Computed values

With DFT (r2SCAN), we obtain for KBa5Hf4OsReO18 in P2/m, No. 10 a maximum local magnetic moment of 1.29 Bohr magnetons, a magnetization of 0.00 T and a magnetic energy difference ΔE = E_other − E_FM (lowest-energy other order) of -95 meV per magnetic atom. Calculations on the (11-1) surface of Cs2SrCdI6 in P21/c with r2SCAN+rVV10 yield a surface energy γ of 0.21 J m⁻². With r2SCAN+rVV10, we obtain for Mg2SiSe4 in I-4, No. 82 a B_0 of 38 GPa. With r2SCAN+rVV10, we obtain for Pd2Au2MoTe5 in C2/m, No. 12 a maximum local magnetic moment of 1.42 Bohr magnetons, a magnetization of 0.00 T, an absolute value of the spin polarization at E_F of 0.00 % and a magnetic energy difference ΔE = E_other − E_FM (lowest-energy other order) of -29 meV per magnetic atom. With DFT (r2SCAN), we obtain for YPt4In in Cmc21 a formation energy of -0.83 eV per atom. Calculations on InMoO3 in P21/m, No. 11 with DFT (r2SCAN) yield a formation energy of -1.81 eV per atom. With r2SCAN+rVV10, we obtain for Cu2Mn2WTe6 in P-421m a net spin moment of 0.00 Bohr magnetons per atom. With PBEsol+DMFT at 600 K with a fixed double counting, paramagnetic, we obtain for HfNb2Fe6Sn3 in Immm (double counting: fixed, bands: pbesol, kelvin: 600) a paramagnetic DMFT band gap of 0.0 eV, a mass renormalisation factor within DMFT of 2.40, a DMFT Sommerfeld coefficient C_el/T per formula unit of 92.2 mJ/(mol K²), a largest long-lived local moment along one axis in paramagnetic DMFT of 0.70 Bohr magnetons and a largest unscreened (instantaneous) local moment along one axis within DMFT of 1.85 Bohr magnetons. Calculations on Sr2C3 in Pnnm, No. 58 with DFT (r2SCAN) yield a net spin moment of 0.00 Bohr magnetons per atom. With r2SCAN+rVV10, we obtain for Bi2ZrSnS6 in P21/m, No. 11 a volume of 23.6 Å3/atom. With r2SCAN+rVV10, we obtain for CaGa2As2 in R-3m, No. 166 a volume of 22.6 Å3/atom. With DFT (r2SCAN), we obtain for ScVO4 in P21/c, No. 14 a formation energy of -3.11 eV per atom.